Simulation summary

ScHfAu4Si2 (Amm2, no. 38), at the lattice parameters of ScHfPt4Si2 by SevenNet-0 (machine-learned potential) → Voigt–Reuss–Hill shear modulus 32.47 GPa, VRH-averaged elastic modulus E 92.44 GPa, ν_VRH 0.424, polycrystalline longitudinal elastic wave velocity vl 4.230 km s⁻¹, S-wave velocity of the polycrystalline material 1.539 km s⁻¹, θD from elastic constants 205.8 K
Cs2ThCl6 (Fm-3m, no. 225) by PET-OMat-S+D3(BJ) (machine-learned potential) → Voigt–Reuss–Hill shear modulus 5.33 GPa, VRH-averaged elastic modulus E 13.58 GPa, elastic stiffness coefficient c11 15.49 GPa, elastic stiffness coefficient c12 7.31 GPa, elastic stiffness coefficient c44 6.36 GPa, ν_VRH 0.275
Sn3SiC (Cm, no. 8) by SevenNet-l3i5 (machine-learned potential) → Voigt–Reuss–Hill shear modulus 14.82 GPa, VRH-averaged elastic modulus E 41.11 GPa, ν_VRH 0.387, polycrystalline longitudinal elastic wave velocity vl 3.801 km s⁻¹, S-wave velocity of the polycrystalline material 1.631 km s⁻¹, θD from elastic constants 191.2 K
Cd5HgS3Te3 (Cm, no. 8) by MACE-MPA-0 (machine-learned potential) → Voigt–Reuss–Hill shear modulus 13.60 GPa, VRH-averaged elastic modulus E 36.56 GPa, ν_VRH 0.344, polycrystalline longitudinal elastic wave velocity vl 3.222 km s⁻¹, S-wave velocity of the polycrystalline material 1.573 km s⁻¹, θD from elastic constants 167.0 K
SrMgPd2Cd (I-4m2, no. 119) by PET-MAD-S 1.6 (machine-learned potential) → Voigt–Reuss–Hill shear modulus 21.54 GPa, VRH-averaged elastic modulus E 58.23 GPa, elastic stiffness coefficient c11 81.72 GPa, elastic stiffness coefficient c12 47.67 GPa, elastic stiffness coefficient c13 57.17 GPa, elastic stiffness coefficient c33 114.1 GPa
Li2MgSnS4 (I-4, no. 82) by PET-MAD-S 1.6 (machine-learned potential) → Voigt–Reuss–Hill shear modulus 17.35 GPa, VRH-averaged elastic modulus E 45.34 GPa, elastic stiffness coefficient c11 51.10 GPa, elastic stiffness coefficient c12 29.12 GPa, elastic stiffness coefficient c13 34.64 GPa, elastic stiffness coefficient c33 55.09 GPa
FrKNaP (P-3m1) by PBEsol → Voigt–Reuss–Hill shear modulus 5.40 GPa, VRH-averaged elastic modulus E 13.00 GPa, elastic stiffness coefficient c11 29.73 GPa, elastic stiffness coefficient c12 8.63 GPa, elastic stiffness coefficient c13 3.09 GPa, elastic stiffness coefficient c33 4.32 GPa
CsLaTa2O6 (Fm-3m, no. 225) by MACE-MPA-0 (machine-learned potential) → Voigt–Reuss–Hill shear modulus 63.82 GPa, VRH-averaged elastic modulus E 171.1 GPa, elastic stiffness coefficient c11 330.2 GPa, elastic stiffness coefficient c12 103.6 GPa, elastic stiffness coefficient c44 42.60 GPa, ν_VRH 0.341
BaCaSbH (P63mc) by r²SCAN → Voigt–Reuss–Hill shear modulus 14.47 GPa, VRH-averaged elastic modulus E 37.01 GPa, elastic stiffness coefficient c11 49.76 GPa, elastic stiffness coefficient c12 21.26 GPa, elastic stiffness coefficient c13 20.80 GPa
Cs4RbKAs2 (P-62m, no. 189) by PET-OMat-S (machine-learned potential) → Voigt–Reuss–Hill shear modulus 2.41 GPa, VRH-averaged elastic modulus E 6.66 GPa, elastic stiffness coefficient c11 12.93 GPa, elastic stiffness coefficient c12 11.28 GPa, elastic stiffness coefficient c13 5.10 GPa, elastic stiffness coefficient c33 17.40 GPa
Pt3Ag2Cu2 (C2/m, no. 12) by EAM (force field) → Voigt–Reuss–Hill shear modulus 54.43 GPa, VRH-averaged elastic modulus E 147.6 GPa, ν_VRH 0.356, polycrystalline longitudinal elastic wave velocity vl 3.996 km s⁻¹, S-wave velocity of the polycrystalline material 1.890 km s⁻¹, θD from elastic constants 260.0 K
CaLaIrPt (Amm2, no. 38) by PET-OMat-S (machine-learned potential) → Voigt–Reuss–Hill shear modulus 28.67 GPa, VRH-averaged elastic modulus E 75.89 GPa, ν_VRH 0.324, polycrystalline longitudinal elastic wave velocity vl 3.343 km s⁻¹, S-wave velocity of the polycrystalline material 1.707 km s⁻¹, θD from elastic constants 197.7 K